Computed values

Crystal; Space group; System; Theory; Remark; Result
WNbSe₄; Cm; two-dimensional (2D) nanosheet, 1L; PBE+D3(BJ); -; D(E) averaged from about 0.2 eV below to about 0.2 eV above EF 0.595 states/eV per atom
ordered Sb₂Se₀.₅Te₂.₅(0 1 0); Cm; film thickness 8.5 Å; PET-OMat-S (machine-learned potential); -; surface energy per unit area 0.2 J/m2
Pb2ZrTiO6; Imm2; neutral Ti-on-Zr antisite, 40-atom cell; HSEsol; -; "theoretical widest DOS gap near the Fermi level EF 3.675 eV; theoretical energy separation between the highest filled and lowest empty states 3.675 eV"
Co₂HfSi; P4/mmm; -; DFT-PBE; doubtful: it includes the strain energy of another functional's geometry; E_f -0.4 eV per atom
Sc2AlN3; Immm; Pb substituting for Sc, 1 in 10; PET-OMAD-S (machine-learned potential); -; substitution energy E_sub 7.5 eV
C15b Ni₄GdMg; -; copper substitutional on nickel, site fraction 1/16; DFT-PBEsol; -; "D(E) averaged from about 0.4 eV below to about 0.4 eV above EF 0.811 states/eV per atom; spin polarization near the Fermi level 4.32 %; total spin magnetic moment of the cell 27.34 μB; maximum local spin moment 6.804 μB"
TaSiC₂; P3m1; neutral missing silicon atom (site 2 of 2), +1.5% biaxial strain in the (0001) plane of the ordered structure, 32-atom supercell, referenced to the pure elements; MACE-MPA-0 (machine-learned potential); -; formation energy 4.8 eV
OsSe2; Pa-3; S substituting for Se, 1 in 16; DFT-PBEsol; -; substitution energy E_sub -0.2 eV
ordered W₀.₂₅Mo₀.₇₅S₂; Cm; two-dimensional (2D) nanosheet, 2 ML; DFT-PBE; doubtful; conduction band minimum below the vacuum level 4.1 eV
Au₄Ru; R3̄m; platinum substitutional on ruthenium, +1.5% biaxial strain in the (0001) plane (cubic {111}), 25% Pt substitution; PW91; -; "D(E) averaged from about 0.4 eV below to about 0.4 eV above EF 0.713 states/eV per atom; spin polarization near the Fermi level -5.44 %; total spin magnetic moment of the cell 2.02 μB; maximum local spin moment 0.606 μB"
AlIn₄P₃Sb₂(0 1 0); R3m; film thickness 4.3 Å; DFT-PBE; -; ionization potential 5.1 eV
VMo3N4; P-3m1; -; DFT-PBE; -; D(E) averaged from about 0.4 eV below to about 0.4 eV above EF 0.441 states/eV per atom
MgCdSe2; P3m1; (11-20) surface, 4.3 Å film; HSE06@PBE; -; conduction band minimum below the vacuum level 3.4 eV
ordered Sn₀.₂₅Ge₀.₃₇₅Si₀.₃₇₅; Cm; -; rSCAN; -; theoretical energy separation between the highest filled and lowest empty states 0.000 eV
monoclinic HfO₂(0 1 0); P2₁/c; film thickness 7.7 Å; DFT-PBEsol; -; ionization potential 3.7 eV
SnGe₃S₂Se₂; Pm; two-dimensional (2D) nanosheet, 1L; optB88-vdW; doubtful; ionization potential 5.0 eV
I-WCu₂S₄; -; two-dimensional (2D) nanosheet, 1L; HSE03; -; theoretical minimum direct band gap 2.719 eV
CuLiClBr(112̄0); P3m1; film thickness 9.7 Å; DFT-PBEsol; -; ionization potential 5.2 eV
VNbC2; P-6m2; (11-20) surface, 5.9 Å film; DFT-PBEsol; -; "average nearest-neighbor distance 1.990 Å; extent of the slab's atomic coordinates along the surface normal 4.396 Å; minimum distance between any two atoms 1.897 Å"
In4TeSeS2; P3m1; neutral In-on-Se antisite, 32-atom cell; vdW-DF-C09; doubtful; "total spin magnetic moment of the cell 0.333 μB; maximum local spin moment 0.071 μB"
Al₃InZn₂O₈; Cm; neutral zinc self-interstitial, periodic cell with 28 atoms; DFT-PBE; -; largest displacement of a host atom 0.354 Å
Zn₄CdMgO₆; Cm; neutral missing zinc atom (site 1 of 4), vs. pure elements, 36 atoms/cell; DFT (r2SCAN); doubtful: it includes the strain energy of another functional's geometry; formation energy 5.9 eV
TaWN2; Pmm2; -; DFT-PBE; -; D(E) averaged from about 0.4 eV below to about 0.4 eV above EF 0.388 states/eV per atom
AlIn₂N₃; P3m1; neutral missing nitrogen atom (site 6 of 6), vs. pure elements, 48 atoms/cell; optB88-vdW; doubtful: it includes the strain energy of another functional's geometry; formation energy 3.5 eV